DFT results

compound; system; functional; remark; result
amorphous InGaZnO4 surface with an OH density of 6.9 nm⁻²; reaction O-H* + Hf(NMe2)4 → O-Hf(NMe2)3* + HNMe2 (first ligand exchange), 1.16 nm² supercell; HSE06-D3(BJ)//r2SCAN+rVV10; "r2SCAN+rVV10 missed its lab check on barriers; a barrierless path may exist; a higher saddle may lie on the way; a lower path may exist; one patch of a glass that a learned potential made; the path ends above the lowest product, and the step's own rise may be far lower"; overall barrier (largest rise from any state to a later one, desorption included) 0.86 eV
Si0.5Ge0.5(100)-(2×1), with one H on each dimer atom; etch step (*Ge)2(*SiH)Ge• + CF3I(g) → (*Ge)2(*SiH)GeI + CF3(g) (the dangling bond taking I from CF3I), 1.22 nm² cell; RPBE//r2SCAN+rVV10; "r2SCAN+rVV10 missed its lab check on barriers; no saddle was found; one random arrangement of the alloy; semilocal DFT tends to lower or remove radicals' barriers; the barrier from the intact adsorbed state is unknown"; overall barrier (largest rise from any state to a later one, desorption included) 0.00 eV
outward diffusion of N at the Al/Ni-terminated NiAl(110) surface; the most weakly bound atom of an adsorbed layer of 10.0 N atoms/nm² (7 per cell), with the others left on the surface, from its most stable site 2.15 to 4.3 Å deep to that up to 2.15 Å deep; RPBE on rescaled rev-vdW-DF2 geometries; "not checked against measurements; the layer reconstructs the surface, and other reconstructions may be lower"; overall barrier (without zero-point energy) 0.06 eV
amorphous SiO2 bearing 2.1 trimethylsiloxy groups and 2.1 OH groups per nm²; etch step (*O)3Si(OSi(CH3)3) + HF(g) + H2O(g) → (*O)2SiF(OSi(CH3)3) + *OH + H2O(g) (HF breaking the Si-O back bond, with H2O as the proton's relay), surface Si with pre-reaction bonds to O of 1.59, 1.61, 1.65 and 1.65 Å, of which the 1.61 Å one breaks, lateral cell area 1.45 nm²; rev-vdW-DF2//r2SCAN+rVV10; "r2SCAN+rVV10 missed its lab check on barriers; a better way to the gas may need less; one patch of a glass that a learned potential made; one site of one small amorphous model; the saddle covers only part of the step"; overall barrier (largest rise from any state to a later one, desorption included) 0.93 eV
outward diffusion of N at the stepped Ir(211) surface; the most weakly bound atom of an adsorbed layer of 9.6 N atoms/nm² (7 per cell), with the others left on the surface, from its most stable site up to 2.15 Å deep to that on the surface; r2SCAN+rVV10 on rescaled rev-vdW-DF2 geometries; not checked against measurements; overall barrier (without zero-point energy) 0.51 eV
hydrogen-covered germanium (110) surface; reaction GeH3(g) + H* → GeH4(g) (abstraction by a radical) at a surface Ge atom, 1.36 nm² supercell; HSE06-D3(BJ)//r2SCAN+rVV10; "r2SCAN+rVV10 missed its lab check on barriers; no saddle was found"; overall barrier (largest rise from any state to a later one, desorption included) 0.25 eV
H diffusion into the Sc-terminated ScSi(010) surface; c shortest, b longest, most weakly held atom of an adsorbed H layer, 10.3 atoms per nm² (6 per cell), remainder left on the surface, surface minimum to subsurface minimum (≤ 2.15 Å), both lowest-energy sites; rev-vdW-DF2; not checked against measurements; "overall barrier (without zero-point energy) 1.00 eV; zero-point correction to the barrier -0.01 eV; rate prefactor (300 °C) 9.4e+12 s⁻¹"
LaF3(0001); "ligand transfer F* + BCl3 → Cl* + BFCl2, which hands Cl to a top La atom (originally bonded to 9 F; already with 2 Cl in place of as many F), 1.33 nm² cell"; rev-vdW-DF2//r2SCAN+rVV10; "r2SCAN+rVV10 missed its lab check on barriers; a more strongly bound state lies off this path; other bonds change too; the saddle may be that of another motion"; overall barrier (largest rise from any state to a later one, desorption included) 0.38 eV
W(110) at a terrace loading of 0.9 Cl/nm²; etch step *WO + *Cl → WOCl(g) (the W is an adatom, and takes Cl from the terrace), 1.13 nm² supercell; rev-vdW-DF2//r2SCAN+rVV10; "not checked against measurements; a higher saddle may lie on the way; the open-shell product is less sure; the saddle may be that of another motion"; overall barrier (largest rise from any state to a later one, desorption included) 6.63 eV
otherwise H-passivated Si(001)-2×1 surface with non-rebonded SB steps; "reaction SiH2Cl* + H* → SiH2* + HCl(g) (elimination from an adsorbed fragment; the group's Cl leaves with the other site's H) at two neighbouring atoms of a step's edge (Si-SiH2Cl and Si-H), 4.73 nm² supercell"; r2SCAN+rVV10; "not checked against measurements; a lower path may exist; the path ends above the lowest product, and the step's own rise may be far lower; the path's product lies well above the lowest"; overall barrier (largest rise from any state to a later one, desorption included) 3.33 eV
MgF2 surface with (110) orientation; ligand transfer F* + SiCl4 → Cl* + SiFCl3, which hands Cl to a top Mg atom (originally bonded to 5 F), 1.58 nm² supercell; ωB97M-V//r2SCAN+rVV10; "r2SCAN+rVV10 missed its lab check on barriers; a more strongly bound state lies off this path"; overall barrier (largest rise from any state to a later one, desorption included) 0.68 eV
outward fluorine transport at the (111)-oriented palladium surface; 1.7 F nm⁻², emergence from the most stable subsurface site (2.15–4.3 Å deep) to the most stable surface site; r2SCAN+rVV10 on rescaled rev-vdW-DF2 geometries; "not checked against measurements; a host atom moved far off its site; the saddle leads to a state with a displaced host atom"; overall barrier (without zero-point energy) 0.86 eV
β-ZrF4(100); ligand transfer F* + Ga(NMe2)3 → NMe2* + GaF(NMe2)2, which hands NMe2 to a top Zr atom (originally bonded to 6 F), 1.54 nm² cell; r2SCAN+rVV10; "this method missed its lab check on barriers; a lower path may exist; a more strongly bound state lies off this path"; overall barrier (largest rise from any state to a later one, desorption included) 1.85 eV
outward oxygen transport at the (10-11)-oriented ruthenium surface; adsorbed oxygen at 4.5 atoms per nm² (3 per cell), only the most loosely bound atom below the surface, moving from its most favorable site between 2.15 and 4.3 Å deep to the most favorable one at most 2.15 Å deep; BEEF-vdW on rescaled rev-vdW-DF2 geometries; not checked against measurements; overall barrier (without zero-point energy) 1.37 eV
outward diffusion of S at the Si/Ti-terminated Ti5Si3(0001) surface; 2.1 S atoms/nm², from its most stable site 2.15 to 4.3 Å deep to that up to 2.15 Å deep; RPBE on rescaled rev-vdW-DF2 geometries; not checked against measurements; overall barrier (without zero-point energy) 3.59 eV
hydroxylated monoclinic HfO2(001), with 7.6 bridging OH per nm²; reaction O-H* + Ta(NtBu)(NEt2)3 → O-Ta(NtBu)(NEt2)2* + HNEt2 (first ligand exchange), 1.06 nm² cell; ωB97M-V//r2SCAN+rVV10; "r2SCAN+rVV10 missed its lab check on barriers; a lower path may exist; the path ends above the lowest product, and the step's own rise may be far lower"; overall barrier (largest rise from any state to a later one, desorption included) 1.30 eV